Computed values

We ran DD-PBE0 on HSE06 geometries on a Si–F defect pair (Si_Ga–Fᵢ) in monoclinic InGaZnO₄ (IGZO) in P2/m (Ga and Zn ordered in rows, charge +1, spin 1/2, about C1 symmetry, nucleus: Zn with 5 O at 1.95 to 2.17 Å, 2.0 Å from the atom with the most spin) (remark: a lower, rearranged state exists; the isotropic part lacks core polarization) and found that its isotropic hyperfine coupling constant of ⁶⁷Zn is -23.7 MHz and its ⁶⁷Zn dipolar hyperfine coupling T (A∥ = a_iso + 2T) is 0.88 MHz. We ran harmonic transition-state theory on RPBE//rev-vdW-DF2 on CH₂CH* → CH₂* + CH* on Mo(321) (remark: the barrier may be too low, as DFT didn't follow the whole path) and found that its log10(kf/s⁻¹) at 200 °C is 5.6, its log10(kf/s⁻¹) at 300 °C is 7.0, its log10(kf/s⁻¹) at 400 °C is 8.0 and its 300 °C reverse rate constant per site at unit coverages, log10(k/s⁻¹) is 3.5. When the etch step (*Si)SiCl3 + Cl(g) → *Si• + SiCl4(g) (Cl• breaking the last Si-Si back bond; once the site has reacted with 2 HCl) on mono-H-terminated Si(111), one H per top-layer Si (lateral cell area of 1.15 nm²) is calculated with HSE06-D3(BJ)//r2SCAN+rVV10 with a ωB97M-V cluster correction (remark: not checked against measurements; its electronic state is in doubt; without the halogen atom's spin-orbit coupling), the E_ads before reaction (negative = bound) is -0.16 eV. We ran RPBE//rev-vdW-DF2 on CH₃C(CH₂)(CH₃)N adsorbed on the (110) facet of Mo₅Si₃ with Si as the terminating layer (remark: the same calculation in rev-vdW-DF2 missed its lab check) and found that its energy of formation from CH₄(g), NH₃(g) and H₂(g) is 3.97 eV. We ran RPBE on atomic H adsorbed on TiN(111), with a full layer of O in the places of the next N (coverage 1.08 per nm²) (remark: not checked against measurements; an idealized termination) and found that its adsorbate binding energy Eb (more negative = stronger binding) is -2.24 eV and its Ead referenced to 0.5 H₂ is 0.05 eV. When a 4-atom Au cluster on the bare AlN(101̄0) surface (no reaction with the surface) is calculated with PBEsol (remark: the same calculation in r2SCAN+rVV10 missed its lab check; a larger cell may hold a lower, longer shape), the energy of the heaped or upright form less the flat-lying form is 0.19 eV. When an In atom (bonded to 5 O at 2.06 to 2.25 Å) in amorphous 3:1:2 indium-gallium-zinc oxide (pristine, quenched model 5) is calculated with r2SCAN with semicore states (remark: such values missed their lab check, which had only other elements; a learned potential made the glass; the sign means little, as η is near 1), the indium-115 quadrupolar coupling C_Q is 287 MHz. When cubic Ca₅Pd₆Ge₆ in Im3̄m (relaxed using the r2SCAN functional) is calculated with r2SCAN + SOC + Boltzmann transport with a constant relaxation time (remark: the same calculation in r2SCAN missed its lab check on Hall coefficients for a constant mean free path; the mean Hall coefficient's sign depends on the scattering that is assumed), the weak-field ordinary Hall coefficient at 295 K is -0.225 ×10⁻¹⁰ m³/C. We ran PBE0-D3(BJ)//ωB97X-D3(BJ) on the gas-phase dissociation IrMe(CO) → IrMe + CO (remark: not checked against measurements; includes a large, rough spin-orbit shift) and found that its BDE(0 K) is 2.44 eV. When a surface Ge atom (bonded to 3 Ge, and to Cl of the adsorbate; 0.5 Å below the adsorbate-free surface's top heavy atom) beside reacted HCl (split into Cl (on Ge) and H (on Ge)) on bare Ge(100), with buckled dimers (p(2×2)) (coverage 0.78 per nm²) is calculated with PBEsol ΔSCF on r2SCAN+rVV10 geometries (remark: a 3p hole stands in for the 3d one; other products may be lower), the EB(Ge 3d5/2) (adsorbate-free surface E_vac = 0, calibrated to one experimental line) is 34.21 eV and the XPS chemical shift of Ge 3d5/2 from the substrate component is 0.39 eV. When TiF₄ adsorbed on the clean Rh(111) surface (1.01 intact molecules per nm²) is calculated with rev-vdW-DF2, the shortest bond from adsorbate Ti to surface Rh is 2.45 Å. We ran transition-state theory on r2SCAN+rVV10 on one Ne atom in a-SiN:H ([H] = 20 at.%, cell composition Si₄₄N₆₂H₂₆) (at the bottleneck of one cell, in a ring of 6 Si and 6 N atoms, centered 1.66 Å from the nearest atom of the unperturbed glass, shortest contact Ne–H 1.96 Å) (remark: not checked against measurements; the glass is a bond-switching model; uncertain by an order of magnitude or more; a real film may be far more permeable) and found that its log₁₀[P/(mol m⁻¹ s⁻¹ Pa⁻¹)] (that cell, dilute gas, 25 °C) is -43.4, its log₁₀[P/(mol m⁻¹ s⁻¹ Pa⁻¹)] (that cell, dilute gas, 200 °C) is -32.5 and its log₁₀[P/(mol m⁻¹ s⁻¹ Pa⁻¹)] (that cell, dilute gas, 400 °C) is -26.9.